Formula, Case, Functional, Remark, Result
reduced-density amorphous InGaZnO4 (ρ = 4.75 g cm⁻³), "Zn atom (bonded to 4 O; 3.57 Å from the defect) at an O vacancy (charge 0; the missing O was bonded to 3 In and 1 Ga; nearest metals In at 2.0 Å, Ga at 2.0 Å, In at 2.2 Å, In at 2.5 Å and Zn at 3.5 Å)", r²SCAN, "such values missed their lab check; a learned potential made the glass; the sign means little, as η is near 1", C_Q(⁶⁷Zn) -20.2 MHz; EFG asymmetry parameter η 0.99
non-crystalline In–Ga–Zn oxide with [In]:[Ga]:[Zn] = 1:1:4, "Zn atom (bonded to 4 O; 2.42 Å from the defect) at interstitial H (charge +1; as a hydroxyl; nearest metals Zn at 2.3 Å, Zn at 2.4 Å, Zn at 2.4 Å, In at 2.5 Å and Zn at 2.6 Å)", LAK on r2SCAN geometries, such values missed their lab check; a learned potential made the glass; includes a lasting rearrangement of the glass, C_Q(⁶⁷Zn) 11.3 MHz
amorphous In-Ga-Zn oxide (In:Ga:Zn = 1:1:2), "Zn atom (bonded to 4 O at 1.97 to 2.02 Å), defect-free, quenched sample 5", HSE06 on r2SCAN geometries, such values missed their lab check; a learned potential made the glass, C_Q(⁶⁷Zn) -10.9 MHz
amorphous oxide of In and Zn in the atomic ratio 1:3, "Zn atom (bonded to 4 O; 3.45 Å from the defect) at an O vacancy holding one H (charge +1; as H on metal; the missing O was bonded to 2 In and 2 Zn; nearest metals In at 2.1 Å, Zn at 2.2 Å, In at 2.5 Å, Zn at 2.7 Å and Zn at 2.7 Å)", r²SCAN, such values missed their lab check; a learned potential made the glass, C_Q(⁶⁷Zn) -4.4 MHz; EFG asymmetry parameter η 0.70